First-principles data

| Formula | Case | Theory | Remark | ΔE(molecule → 2 OH) [eV] |
|---|---|---|---|---|
| a-InGaZnO4 + 1 H2O (incorporated molecularly or as 2 OH) | at a site beside a void where it rests at charge 0 as two hydroxyls, with O bonded to Zn at 2.09 Å, In at 2.16 Å, In at 2.56 Å, and O bonded to In at 2.16 Å, In at 2.18 Å | HSE06 | a learned potential made the glass; not checked against measurements, and a related check on crystals missed; one site in one model | -0.20 |
| one added water molecule (whole or as two hydroxyls) in amorphous Ga-Zn oxide (Ga:Zn = 5:1) | at a site beside a void where it rests at charge 0 as two hydroxyls, with O bonded to Ga at 1.90 Å, Ga at 1.93 Å, Zn at 2.18 Å, and O bonded to Ga at 1.89 Å | DD-PBE0 | a learned potential made the glass; not checked against measurements, and a related check on crystals missed; one site in one model; includes a lasting rearrangement of the glass | -0.04 |